{"compound": "Y2MgSn2", "space_group": "Immm, No. 71", "method": "r2SCAN", "mean Bader basin volume (Y) [Å³]": 19.1, "mean Bader basin volume (Mg) [Å³]": 9.9, "mean Bader basin volume (Sn) [Å³]": 42.4}
{"compound": "Rb5HfS4", "space_group": "Pmmn", "method": "r²SCAN+rVV10", "mean Bader basin volume (Rb) [Å³]": 34.1, "mean Bader basin volume (Hf) [Å³]": 15.6, "mean Bader basin volume (S) [Å³]": 43.6}
{"compound": "MgTiIr2", "space_group": "P4/mmm, No. 123", "method": "r2SCAN", "mean Bader basin volume (Mg) [Å³]": 4.9, "mean Bader basin volume (Ti) [Å³]": 8.4, "mean Bader basin volume (Ir) [Å³]": 22.9}
{"compound": "Sr2PtCu3", "space_group": "Pmm2, No. 25", "method": "r2SCAN", "mean Bader basin volume (Sr) [Å³]": 19.1, "mean Bader basin volume (Pt) [Å³]": 29.8, "mean Bader basin volume (Cu) [Å³]": 21.7}
{"compound": "La4AgGeO", "space_group": "Cmcm", "method": "r2SCAN", "mean Bader basin volume (La) [Å³]": 25.6, "mean Bader basin volume (Ag) [Å³]": 37.8, "mean Bader basin volume (Ge) [Å³]": 38.6, "mean Bader basin volume (O) [Å³]": 13.1}
{"compound": "Cu3SnSeS3", "space_group": "Cm, No. 8", "method": "r2SCAN", "mean Bader basin volume (Cu) [Å³]": 13.8, "mean Bader basin volume (Sn) [Å³]": 19.3, "mean Bader basin volume (Se) [Å³]": 27.3, "mean Bader basin volume (S) [Å³]": 23.9}
{"compound": "LaMg4Ga2", "space_group": "P4_2/mnm, No. 136", "method": "r2SCAN", "mean Bader basin volume (La) [Å³]": 26.1, "mean Bader basin volume (Mg) [Å³]": 10.4, "mean Bader basin volume (Ga) [Å³]": 45.8}
{"compound": "Li4Y3NpTe8", "space_group": "R-3m, No. 166", "method": "r²SCAN+rVV10", "mean Bader basin volume (Li) [Å³]": 4.3, "mean Bader basin volume (Y) [Å³]": 16.3, "mean Bader basin volume (Np) [Å³]": 23.2, "mean Bader basin volume (Te) [Å³]": 46.4}